Formula; Case; Method; Remark; χ (mean of both faces) [eV]; Calculated E_gap (counting any surface states) [eV]
free-standing (100) slab of tetragonal (P42/nmc) Hf₀.₅Zr₀.₅O₂ with 8 cation layers; indices based on a 3.6 × 3.6 × 5.2 Å unit cell, layered Hf/Zr ordering, bare surfaces; r²SCAN+rVV10; "not checked against measurements; it may have no barrier to the lower form; only metastable; the k-mesh can miss a band edge"; 2.61; 3.65